Computed values

Calculations on IM3 for H₂O attack on the Si-O bond of Si(OH)3-OSi(OSiH3)3 (SiO2 cluster model) in aqueous solution (3 further explicit waters, in pure water, associative path; at this point: adduct) with B3LYP-D4/C-PCM yield a Si-O distance (bond to the leaving group) of 1.974 Å.
Calculations on the third intermediate in the aqueous cleavage of the Si-O bond of Si(OH)2F-OH by H3PO4 with H3O⁺ (3 further explicit waters, etchant at 1 mol/L, its parts already together, associative path; at this point: adduct) with B3LYP-D4/C-PCM yield a Si-O distance (bond to the leaving group) of 1.711 Å.
Calculations on the first transition state in the aqueous cleavage of the Si-O bond of Si(OH)F2-OSiH3 (a cluster model of SiO2) by OH⁻ (4 further explicit waters, etchant at 1 mol/L, associative path; at this point: Si-O forms and H transfer) with B3LYP-D4/C-PCM yield a Si-O distance (bond to the leaving group) of 1.661 Å, a magnitude of the imaginary frequency of 758 cm-1, a Si-O distance (forming bond) of 1.985 Å and an angle between the forming bond and the bond to the leaving group of 84 degrees.
Calculations on the 2nd TS for Si-O cleavage with OH⁻(aq) as the etching species and the Si(OH)F2-OSiH3 cluster standing in for SiO2 (4 further explicit waters, etchant at 1 mol/L, associative path; at this point: 2 H transfers) with B3LYP-D4/C-PCM yield a Si-O distance (bond to the leaving group) of 1.661 Å and a magnitude of the imaginary frequency of 921 cm-1.
Calculations on the TS1 structure for attack of HF on SiH(GeH3)2-OH (a molecular model of SiGe) leading to Si–O cleavage in water (3 further explicit waters, etchant at 1 mol/L, associative path; at this point: Si-F forms and 2 H transfers) with B3LYP-D4/C-PCM yield a Si-O distance (bond to the leaving group) of 1.777 Å, a magnitude of the imaginary frequency of 544 cm-1, a Si-F distance (forming bond) of 2.000 Å and an angle between the forming bond and the bond to the leaving group of 171 degrees.
With B3LYP-D4/C-PCM, we obtain for the intermediate in the aqueous cleavage of the Si-O bond of Si(OH)3-OH by OH⁻ (no further explicit waters, etchant at 1 mol/L, associative path; at this point: adduct) a Si-O distance (bond to the leaving group) of 1.702 Å.
Calculations on TS1 (aqueous Si–O cleavage by HF2⁻, Si(OSiH3)(OH)2-OSiH3 cluster model of SiO2) (1 further explicit water, etchant at 1 mol/L, associative path; at this point: Si-F forms) with B3LYP-D4/C-PCM yield a Si-O distance (bond to the leaving group) of 1.648 Å, a magnitude of the imaginary frequency of 103 cm-1, a Si-F distance (forming bond) of 2.081 Å and an angle between the forming bond and the bond to the leaving group of 83 degrees.
With B3LYP-D4/C-PCM, we obtain for the second intermediate in the aqueous cleavage of the Si-O bond of Si(C6H5)(OH)2-OSiH3 (a cluster model of a low-k film or a silane's monolayer) by water (3 further explicit waters, in pure water, associative path; at this point: adduct) a Si-O distance (bond to the leaving group) of 1.855 Å.
Calculations on the first intermediate in the aqueous cleavage of the Si-O bond of SiF3-OGa(OH)2(H2O) (a cluster model of a silicate of Ga) by F⁻ (3 further explicit waters, etchant at 1 mol/L, associative path; at this point: adduct) with B3LYP-D4/C-PCM yield a Si-O distance (bond to the leaving group) of 1.629 Å.
With B3LYP-D4/C-PCM, we obtain for the first TS for cleaving the Si-O bond of an organosilicate low-k cluster, Si(CH3)F2-OSiH3, by aqueous HF2⁻ (3 further explicit waters, etchant at 1 mol/L, associative path; at this point: Si-F forms) a Si-O distance (bond to the leaving group) of 1.637 Å, a magnitude of the imaginary frequency of 128 cm-1, a Si-F distance (forming bond) of 2.265 Å and an angle between the forming bond and the bond to the leaving group of 81 degrees.
Calculations on the second intermediate in the aqueous cleavage of the Si-O bond of Si(OH)3-OSO2OH (a cluster model of SiO2 in sulfuric acid) by H3PO4 with H3O⁺ (3 further explicit waters, etchant at 1 mol/L, its parts already together, associative path; at this point: adduct) with B3LYP-D4/C-PCM yield a Si-O distance (bond to the leaving group) of 1.950 Å.
With B3LYP-D4/C-PCM, we obtain for the fourth transition state in the aqueous cleavage of the Si-O bond of Si(OSi(OH)3)F2-OSi(OH)3 (a cluster model of SiO2) by water (helped by H3PO4) (3 further explicit waters, etchant at 1 mol/L, associative path; at this point: Si-O breaks) a Si-O distance (bond to the leaving group) of 2.239 Å and a magnitude of the imaginary frequency of 144 cm-1.